an extra Zn atom in amorphous Na2Si2O5 (charge +1, mean over cells' lowest sites) was studied in r2SCAN meta-GGA (remark: a learned potential made the glass), where its net atomic charge of Zn from Bader analysis equals 0.76 e and its total spin moment of the cell equals 1 Bohr magnetons.
Within PBEsol at r2SCAN's lattice, S on O's site next to interstitial O in β-Ga2O3 (space group C2/m) (charge 0, at a 3-fold site of O, Cs symmetry, local vibrational mode: the only one, shared by the defect's O and S) (remark: its lab check passed, but had no case like this) is found to have a wave number within the harmonic approximation of 1013 cm⁻¹.
Substitutional selenium on the oxygen site ($\mathrm{Se_{O}}$) in rutile germanium dioxide (space group P4$_{2}$/mnm, tetragonal) was studied in HSE06 hybrid DFT (remark: the host's gap may be too narrow), where its ε(+1/0) − E$_{v}$ equals 1.76 eV and its E$_{c}$ − ε(+1/0) equals 2.02 eV.
Si$_{3}$H$_{8}$(ads) → SiH$_{3}$SiH$_{2}$SiH$_{2}$(ads) + H(ads) on Si-terminated IrSi(011), axes b < a < c, at an Cl precoverage of 8.9 nm⁻² (1.57 nm² cell) was studied in rev-vdW-DF2 (remark: this method missed its lab check on clean surfaces' barriers; the saddle has no imaginary mode on a rigid slab; any barrier to entering the layer is left out; DFT didn't follow the whole path), where its E$_{TS}$ relative to the gas-phase reactant equals -0.08 eV.
The reaction Ga(C2H5)2* → GaH(C2H5)* + C2H4(g) (β-hydride elimination; the group's β H atom goes to the Ga atom that bore the alkyl) at the two atoms of one dimer (Ge-Ga(C2H5)2 and Ge-H) on otherwise H-covered Si(001)-2×1, with its top layer of Ge (2.36 nm² cell) was studied in r2SCAN+rVV10, where its outward dipole moment of the cell at the transition state relative to the unreacted surface equals 0.09 e Å, its transition-state Hirshfeld charge of the reacting gallium atom equals 0.24 e, its transition-state Hirshfeld charge of the reacting hydrogen atom equals -0.07 e and its Δμ$_{z}$ per cell (z outward, surface after the step minus surface before, any gaseous product removed) equals -0.12 e Å.
interstitial O near the interface of HfO2/SiO2 on Si(110) (1.1 Å into the amorphous HfO2 from interface 3, the second interface of SiO2 with HfO2, bonded to 3 Hf + 1 O at charge 0, bonded to 2 Hf at charge -2) was studied in HSE06 hybrid DFT (remark: one site in one model; one charge is only metastable; this method missed its lab check), where its E$_{t}$ − E$_{v}$ (0/-1), Si equals -0.50 eV, its thermodynamic transition level (0/-1), energy below the conduction band minimum of Si equals 1.62 eV, its Fermi level above the amorphous HfO$_{2}$ VBM at which charge states 0 and -1 have equal formation energy equals 2.12 eV, its E$_{CBM}$(a-HfO$_{2}$) − ε(0/-1) equals 3.43 eV, its Fermi level above the amorphous SiO$_{2}$ VBM at which charge states 0 and -1 have equal formation energy equals 2.75 eV and its E$_{CBM}$(a-SiO$_{2}$) − ε(0/-1) equals 4.73 eV.
Within r2SCAN meta-GGA, a Ga atom (neighbours O at 1.80, 1.87, 1.87 and 1.88 Å; nearest metal Ga at 3.15 Å; 2.41 Å from the defect) at interstitial H (charge +1; as a hydroxyl; nearest metals Zn at 2.3 Å, Zn at 2.4 Å, Ga at 2.4 Å, Ga at 2.5 Å and In at 3.0 Å) in amorphous In-Ga-Zn oxide (In:Ga:Zn = 2:3:1) (remark: not checked against measurements; a learned potential made the glass; without the cell's charged background, about 0.2 eV higher per unit of positive charge; with the core hole its sign may differ) is found to have a Ga 1s binding energy shift without final-state effects, relative to the Ga average in the defect-free film of 0.38 eV and an initial-state ΔBE(Ga 1s) vs. the same atom without the defect of 0.37 eV.
Within r2SCAN+rVV10, oxygen vacancy near the a-La$_{2}$O$_{3}$/a-SiO$_{2}$ interface (1.2 Å into the amorphous SiO2 from interface 1, total charge 0, reaction: Si-Si + H2 → Si-H + H-Si) (remark: one path at one site in one model; may include a change elsewhere in the stack; not checked against measurements) is found to have an E$_{IS}$ relative to neutral site + H$_{2}$(g) of -0.11 eV, an apparent activation energy relative to the separated neutral site and gas-phase H$_{2}$ of 2.07 eV and a relative energy of the final state (zero: separated neutral site and H$_{2}$ gas molecule) of -0.47 eV.
A suspended (10-10)-oriented film, 0.84 nm in thickness, of molybdenum phosphide (MoP) (space group P-6m2, hexagonal) (6 atomic layers, unlike faces with the top one P-terminated, with 9.7 O atoms/nm² adsorbed in an ordered layer on the top face, 300 K, current along [1-210]) was studied in RPBE on rescaled r2SCAN geometries (remark: not checked against measurements; very sensitive to the Fermi level), where its width-normalised ballistic conductance for a chemical potential shift of -0.2 eV equals 5.34 G₀/nm, its width-normalised ballistic conductance for a chemical potential shift of -0.1 eV equals 5.76 G₀/nm, its width-normalised ballistic conductance for a chemical potential shift of +0.1 eV equals 5.77 G₀/nm and its width-normalised ballistic conductance for a chemical potential shift of +0.2 eV equals 5.66 G₀/nm.
Within HSE06 on r2SCAN geometries, an O atom (bonded to 1 In and 2 Ga; 2.61 Å from the defect) at an O vacancy holding one H (charge +1; as H on metal; the missing O was bonded to 1 In and 3 Ga; nearest metals Ga at 1.9 Å, Ga at 1.9 Å, Ga at 2.4 Å, In at 2.7 Å and Ga at 3.2 Å) in amorphous In-Ga oxide (In:Ga = 1:2) (remark: such values missed their lab check; a learned potential made the glass) is found to have a C_Q(¹⁷O) of 5.69 MHz.
the Al–I bond-breaking step Al[MeC(NMe)2]I2* → Al[MeC(NMe)2]I* + I* on IrAl(110) (mixed Al/Ir termination) (Me-amd: N,N'-dimethylacetamidinate) was studied in r2SCAN+rVV10//rev-vdW-DF2 (remark: this method puts whole depositions too far uphill; an adsorbate has partly split), where its energy change of the surface reaction, each species adsorbed on its own equals -0.71 eV.
an adlayer of TiCp on Si/Ti-terminated C54-TiSi2(131) (axes a < b < c) (1.84 nm² cell) was studied in r2SCAN+rVV10//rev-vdW-DF2 (remark: not checked against measurements; may be too high, as it was run without spin), where its mean formation energy per adsorbate at 2.7 per nm², against Ti(s), CH$_{4}$(g) and H$_{2}$(g) equals 3.89 eV, its mean formation energy per adsorbate at 3.3 per nm², against Ti(s), CH$_{4}$(g) and H$_{2}$(g) equals 4.11 eV, its mean formation energy per adsorbate at 3.8 per nm², against Ti(s), CH$_{4}$(g) and H$_{2}$(g) equals 4.29 eV, its mean formation energy per adsorbate at 4.3 per nm², against Ti(s), CH$_{4}$(g) and H$_{2}$(g) equals 4.58 eV and its mean formation energy per adsorbate at 5.4 per nm², against Ti(s), CH$_{4}$(g) and H$_{2}$(g) equals 5.07 eV.
Within RPBE//rev-vdW-DF2, Al(CH$_{3}$CH(CH$_{2}$)CH$_{3}$)(Me-amd)* → Al(CH$_{3}$CH(CH$_{2}$)CH$_{3}$)* + Me-amd* on the Al/Ru-terminated RuAl(110) surface (Me-amd: N,N'-dimethylacetamidinate) (remark: this method puts whole depositions too far uphill) is found to have an energy change of the surface reaction, each species adsorbed on its own of -0.24 eV.
The Ga knock-on in gallium antimonide (GaSb) (space group F-43m, cubic) (bonded to 4 Sb, 144-atom cell at 0 K, kicked along [-1 0.15 0.55], 46° from pointing at a bonded neighbour, on a line that passes 1.2 Å from the Sb atom 4.9 Å ahead, one trajectory after a recoil of 24.8 eV) was studied in r2SCAN meta-GGA (remark: not checked against measurements; the atoms were still rearranging at a trajectory's end), where its stored energy of the relaxed damage equals 1.40 eV.
a polar Pca2_1 ZrO$_{2}$(001) slab between the (0001) faces of two zirconium electrodes shorted together (8 cation planes thick, hcp Zr strained to fit the film, abrupt single-domain model, polarization counted from cubic fluorite) was studied in TASK on r2SCAN+rVV10 geometries (remark: the same calculation in r2SCAN+rVV10 missed its lab check; the electrode is strained by up to 6.2%; an electrode reconstructed; includes any change in the interface's bonding), where its change in electron barrier height on polarisation reversal (pointing away from the electrode minus towards it) equals 0.20 eV.
Within r2SCAN-D4/SMD//B3LYP-D4 with no outer waters, the aqueous conversion of [Sr(C2O4)(OH)(H2O)5]⁻ (distorted dodecahedral, singlet, ligand bound by 2 carboxyl O) to [Sr(C2O4)(OH)(H2O)6]⁻ (square antiprismatic, singlet, ligand bound by 1 carboxyl O) (balanced by liquid water; ligand, in any protonation state: oxalate) (remark: not checked against measurements) is found to have a ΔG°(25 °C) of 4.4 kJ mol⁻¹.
Iridium diffusing by the vacancy mechanism in tantalum carbide (TaC) (space group Fm-3m, cubic) (on C's site, paired with a vacancy of C) was studied in RPBE on r2SCAN geometries (remark: not checked against measurements), where its solute–vacancy binding energy (positive = attractive) equals 0.15 eV.
Within DD-PBE0 on HSE06 geometries, the complex formed by substitutional silicon on the aluminum site and substitutional oxygen on the nitrogen site ($\mathrm{Si_{Al}}$–$\mathrm{O_{N}}$) in wurtzite aluminum nitride (space group P6$_{3}$mc, hexagonal) (charge +1, spin 1/2, about Cs symmetry) (remark: this charge is never the stable one) is found to have a N↑ − N↓ summed over all Al atoms of 0.09 electrons, a N↑ − N↓ summed over all N atoms of 0.25 electrons, a N↑ − N↓ summed over all O atoms of 0.16 electrons and a N↑ − N↓ summed over all Si atoms of 0.50 electrons.
the aqueous-phase scission of the Si-O linkage by HF in the Si(CH$_{3}$)(OH)$_{2}$-OSiH$_{3}$ cluster representing a low-κ SiCOH dielectric (4 further explicit waters, etchant at 1 mol/L, associative path) was studied in PBE0-D3(BJ)/SMD//B3LYP-D4 (remark: this method missed its lab check), where its maximum Gibbs energy rise from the reactants or any minimum to a later transition state at 25 °C equals 68.1 kJ mol⁻¹ and its log10 k (Eyring, per bond, k in s⁻¹, 25 °C, 1 M etchant) equals 0.9.
C migration by the interstitial mechanism in TaB2 (space group P6/mmm) (in the fastest direction, within the (001) plane, under 1 bar each of CH4 and H2, as if the solution stayed dilute and no compound formed) was studied in PBEsol + harmonic transition-state theory on rescaled r2SCAN geometries and vibrations (remark: not checked against measurements; the real crystal is probably full of vacancies, unlike this ideal one), where its log₁₀ of the permeability Φ (atoms m⁻¹ s⁻¹) at 100 °C equals -71.6, its log₁₀ of the permeability Φ (atoms m⁻¹ s⁻¹) at 400 °C equals -27.1 and its log₁₀ of the permeability Φ (atoms m⁻¹ s⁻¹) at 800 °C equals -6.3.
Within r2SCAN on r2SCAN+rVV10 geometries, the reaction Al-O + HBr → Al-Br + H-O of one molecule with one Al-O bond in Al$_{3}$O$_{3}$N in non-crystalline form (mean over 3 typical bonds) (remark: the same calculation in r2SCAN+rVV10 missed its lab check on reaction energies; a learned potential made the glass; the search is unsure in glasses with a metal; many such bonds gave no path; at some sites the attacked bond doesn't fully break; at some sites it includes a lasting rearrangement of the glass) is found to have a net reaction energy E$_{rxn}$ (reference: molecule in vacuum and empty glass matrix, negative values favorable) of 3.81 eV.
Within HSE06 hybrid DFT, substitutional C on the Si site near the interface of nitrided SiO$_{2}$ on 4H-SiC(11-20) (6.8 Å into the 4H-SiC from interface 1) (remark: one site in one model; shallow levels aren't counted) is found to have a stable charge state q for all Fermi levels in the 4H-SiC gap of 0.00 e.
Hf adatom on freestanding monolayer 1T-HfS$_{2}$ was studied in dielectric-dependent range-separated hybrid r2SCAN (remark: a further charge may be stable), where its stable charge state, max. equals 2 e and its most negative stable charge state equals -2 e.
Within transition-state theory with Eckart tunneling on ωB97M-V//ωB97X-D3(BJ) (ωB97X-V for some structures), the vapor-phase oxidative addition (OA) step RuCl2(CO)2 + SiH2Cl2 → Ru(SiH2Cl)Cl3(CO)2 (remark: this method missed its lab check on rates; a lower saddle may exist; needs a change of spin, so may be far slower; may be far slower at low pressure; a path in another spin may be far faster) is found to have a log_10 P$_{r}$ (reaction probability per collision, triplet path, HPL, 100 °C) of -24.9, a log_10 P$_{r}$ (reaction probability per collision, triplet path, HPL, 200 °C) of -20.7, a log_10 P$_{r}$ (reaction probability per collision, triplet path, HPL, 300 °C) of -17.9 and a log_10 P$_{r}$ (reaction probability per collision, triplet path, HPL, 400 °C) of -15.9.
Within harmonic transition-state theory on RPBE//rev-vdW-DF2, the reaction Al(MeCp)I2* → Al(MeCp)I* + I* on Al-terminated D023-ZrAl3(110) is found to have a log10(k$_{f}$/s⁻¹) at 200 °C of 11.9, a log10(k$_{f}$/s⁻¹) at 300 °C of 12.1, a log10(k$_{f}$/s⁻¹) at 400 °C of 12.2, a log10 of the reverse rate coefficient in s⁻¹ per surface site at 300 °C, for unit coverages of the reacting species of 7.5 and a base-10 logarithm of the reactive sticking coefficient at 300 °C of 0.0.
Within RPBE ΔSCF on r2SCAN+rVV10 geometries, a C atom (bonded to 3 H and N; one of 10 alike) of intact adsorbed Ta(NMe2)5 on clean (111) surface of iridium (coverage 0.98 per nm²) (remark: not checked against measurements; partly dissociated, with a bond stretched by over 18%; the hole is probably overscreened in this small cell; a charge-transfer final state, so the main line may lie higher) is found to have a C 1s XPS chemical shift vs. C bonded to 3 H and N in gas-phase Ta[N(CH3)2]5 (adsorbate-free surface work function added) of 0.39 eV.
Cu substituting for Co at the coincidence interface of Si-terminated CoSi2(111) with bcc Ta(110) (substituting on the most open Co site, one solute atom per 1.22 nm², matched at 5:8 surface cells, rotated by 24.7°, Ta strained by 0.5% and -1.5%) was studied in r2SCAN meta-GGA (remark: not checked against measurements; an idealized interface, with no sites tried inside the Ta), where its E$_{seg}$ vs. substitutional solute in bulk CoSi$_{2}$ (E$_{seg}$ < 0: segregation favored) equals 0.05 eV.
Within DD-PBE0 on r2SCAN geometries, ordinary-density a-SiO$_{2}$ from a bond-switching model, with one extra Ni atom (mean over cells' lowest sites) (remark: not checked against measurements; the glass is a bond-switching model) is found to have an ε(+2/+1) − E$_{v}$ of 4.65 eV and an ε(+1/-1) − E$_{v}$ of 7.47 eV.
Within RPBE on r2SCAN geometries, substitutional bismuth on the nitrogen site ($\mathrm{Bi_{N}}$) in Ti$_{2}$CN (space group I4$_{1}$/amd, tetragonal) (an ordered alloy) (remark: not checked against measurements) is found to have a solution energy of Bi relative to bulk Bi and N$_{2}$ of 10.70 eV.
a shorted capacitor of wurtzite AlN (0001) between TaC(110) electrodes (8 cation planes thick, rock-salt TaC strained to fit the film, abrupt single-domain model) was studied in PBEsol on r2SCAN+rVV10 geometries (remark: not checked against measurements; an electrode reconstructed), where its electric field across the film thickness (negative when opposing the polarisation) equals -0.5 MV/cm.
Within r2SCAN+rVV10, the band of the wag of H bonded to Ru and Si (the higher in wavenumber of 2 such; one mode per cell) at the reacting site before the step Cl* + SiH3* → SiH3Cl (earlier: SiH3Cl dissociates at its bond to Cl) on clean (0001) surface of ruthenium (1.0 nm² cell) (remark: such values missed their lab check in r2SCAN+rVV10) is found to have a wave number (harmonic) of 456 cm⁻¹ and a harmonic freq. (deuterated, H → D) of 327 cm⁻¹.
Within LAK on r2SCAN geometries, bulk InAs (F-43m) in which 1.56% of the indium sites are occupied by calcium (impurity density 2.8×10²⁰ cm⁻³) (periodic array of neutral dopants, at the undoped r2SCAN+rVV10 lattice, no spin-orbit coupling) (remark: the same calculation in HSE06 missed its lab check) is found to have an absorption-edge blueshift of 0.267 eV, an optical effective mass of holes m*$_{opt}$ of 0.539 m_0 and an unscreened plasma frequency of 0.843 eV.